Task: estimate the HISS result for a V_O–F pair near the Al2O3/In0.5Ga0.5As(110) heterointerface (in amorphous Al2O3, 0.3 Å from interface 1, where Al2O3 meets the top (110) surface of In0.5Ga0.5As) (remark: one site in one model; shallow levels aren't counted).
Answer: stable charge across the gap of In0.5Ga0.5As 1 e